Computed values

crystal, space group, case, functional, remark, result
(0001)-oriented InAu3O2 surface, R-3m, film thickness 13.5 Å, PBEsol, -, density of states within about 0.2 eV of the Fermi level 0.019 states/eV per atom
ordered Ga0.75Al0.25P, Amm2, "In-on-Ga substitution (site 2 of 2), 1 out of 12", PBE+D3(BJ), doubtful: it includes the strain energy of another functional's geometry, substitution energy 0.6 eV
AlB3N2P2, P2_1/m, -, PET-MAD-S 1.6+D3(BJ) (machine-learned potential), -, bulk modulus 52 GPa
Pt2Mo-type VNi2, Immm, "(010) surface, 8.8 Å film", r2SCAN, -, density of states within about 0.2 eV of the Fermi level 1.179 states/eV per atom